orthorhombic CoMoP in No. 62; r²SCAN, from the Fermi surface; ⟨ω$_p$⟩: 2.26 eV
orthorhombic Zr$_3$O$_4$F$_4$ in No. 65; r²SCAN; mean atomic volume: 14 Å³/atom
monoclinic RbGeICl$_2$ in No. 8; r²SCAN+rVV10; frequency of the softest optical mode at the Brillouin-zone center: 44 cm^-1; highest zone-centre phonon wavenumber with the longitudinal-optical (LO) correction: 294 cm^-1; average frequency ω$_{avg}$ of the polar lattice vibrations: 65 cm^-1
hexagonal TaCaN$_2$ in No. 194; r²SCAN+rVV10, for the best-conducting or the mean polarisation; lowest plasmon excitation energy (polarization-averaged or polarized along the best-conducting direction): 1.11 eV
MgIn2S4 in Fd-3m; r²SCAN; m$_h$* along the heaviest direction: 1.95 m₀; splitting between the top two valence bands at the VBM: 0.00 eV; minimum energy separation to the next conduction band for states near the CBM: 0.00 eV; smallest separation ΔE$_{min}$ to the next band for near-edge hole states: 0.00 eV
rhombohedral Li$_4$H in No. 166; r²SCAN; resistivity ρ at 300 K: 13 micro-ohm cm
rhombohedral GeSb$_2$Se$_4$ in No. 166; HSE; theoretical band gap: 0.4 eV
LiTi2Al5 in P4/mmm; r²SCAN; frequency of the highest optical mode at q = 0 neglecting LO–TO splitting: 461 cm^-1; lowest optic-mode frequency ω$_{opt}$,min: 202 cm^-1; root-mean-square vibrational frequency: 294 cm^-1